Calculations on Ni3S8 (space group R-3, no. 148) with r2SCAN+rVV10 yield an elongation of the Wulff polyhedron of 1, an ECS flatness of 1, a percentage area of the main crystallographic form in the equilibrium habit of 65 %, a weighted surface energy of the Wulff shape of 0.662 J m-2, an energy of formation of a 5 nm nanocrystal of -0.243 eV per atom and a sphericity of the Wulff shape of 0.91.
Experiment gives NbC (Fm-3m) a mean surface energy of 2.35 J/m². With DFT-r2SCAN, we obtain for rock-salt niobium carbide an elongation of the Wulff polyhedron of 1, an ECS flatness of 1, a percentage area of the main crystallographic form in the equilibrium habit of 100 %, a weighted surface energy of the Wulff shape of 1.54 J m-2 and an energy of formation of a 5 nm nanocrystal of -0.475 eV per atom.